Computed values

| formula | space group | system | theory | calculated band gap Eg [eV] |
|---|---|---|---|---|
| Na₂Bi₂SO₃ | Imm2, No. 44 | at 4 GPa | HSEsol | 2.04 |
| ordered Ga₀.₆₂₅Al₀.₃₇₅Se | P3m1, No. 156 | +2% (0001) biaxial strain, out-of-plane dimension fixed | PBE+D3(BJ) | 0.86 |